Simulation summary

Calculations on diammonium hexachloroplatinate (Fm-3m, no. 225) with r²SCAN+rVV10 yield a cell volume per atom of 14 A^3/atom.
Calculations on PmPuO₄ (R-3m, no. 166) with r²SCAN+U yield a cell volume per atom of 13 A^3/atom.
Calculations on Pr2Pd2Cd (P4/mbm) with r²SCAN yield a cell volume per atom of 24 A^3/atom.
Calculations on Y4CoBi (P21/c) with r²SCAN yield a cell volume per atom of 27 A^3/atom.
Calculations on Cs₂HgPb (Cmcm, no. 63) with r²SCAN yield a cell volume per atom of 48 A^3/atom.
With r²SCAN, we obtain for Y₃Rh₃Zn (Cmcm, no. 63) a cell volume per atom of 20 A^3/atom.
Calculations on Hf₂ZrB₆ (P6/mmm, no. 191) with r²SCAN yield a cell volume per atom of 10 A^3/atom.
With r²SCAN+rVV10, we obtain for C11H15N3O5 (P-1) a cell volume per atom of 9 A^3/atom.
Calculations on C24H32Br6N4Pb (P-1) with r²SCAN+rVV10 yield a cell volume per atom of 11 A^3/atom.
With r²SCAN+rVV10, we obtain for CdGaSbS (R3m, no. 160) a cell volume per atom of 27 A^3/atom.
Calculations on MgZrAs₂ (R-3m, no. 166) with r²SCAN yield a cell volume per atom of 21 A^3/atom.
With r²SCAN, we obtain for Ca₂Ag₃GaAl₄ (P-4m2, no. 115) a cell volume per atom of 20 A^3/atom.
Calculations on CrHfF₆ (I4/mmm, no. 139) with r²SCAN+U yield a cell volume per atom of 17 A^3/atom.
Calculations on yttrium hexacyanocobaltate(III) (P6₃/mmc, no. 194) with r²SCAN yield a cell volume per atom of 22 A^3/atom.
Calculations on Li₂HgGa₂Cl₆ (P-1, no. 2) with r²SCAN+rVV10 yield a cell volume per atom of 27 A^3/atom.
With r²SCAN, we obtain for La₁₂In₃Bi (P4/mmm, no. 123) a cell volume per atom of 33 A^3/atom.
With r²SCAN, we obtain for Ca₂Pd₂In (C2/c, no. 15) a cell volume per atom of 23 A^3/atom.
With r²SCAN+rVV10, we obtain for Ir₄InBi₁₂ (Im-3, no. 204) a cell volume per atom of 27 A^3/atom.
Calculations on HfPt₂Al₃ (Pmc2₁, no. 26) with r²SCAN yield a cell volume per atom of 17 A^3/atom.
Calculations on CaYNi₂Si₄ (Amm2, no. 38) with r²SCAN yield a cell volume per atom of 16 A^3/atom.
Calculations on NaAg₂InCl₆ (R3, no. 146) with r²SCAN+rVV10 yield a cell volume per atom of 24 A^3/atom.
With r²SCAN, we obtain for Ag₄Cu₃F₁₀ (I4/mmm, no. 139) a cell volume per atom of 13 A^3/atom.
With r²SCAN, we obtain for Zr2MnOs3 (R-3m) a cell volume per atom of 16 A^3/atom.
Calculations on Ga₄SnBi (F-43m, no. 216) with r²SCAN yield a cell volume per atom of 22 A^3/atom.